Computed values

Within binary-encounter-Bethe (BEB) theory on Hartree-Fock orbitals with an ωB97M-V threshold, gaseous SnH2(OH2) (name: aquadihydridotin) (remark: not checked against measurements) is found to have a maximum total EI cross section of 7.81 Å² and an electron energy at the peak of the ionisation cross section of 56 eV.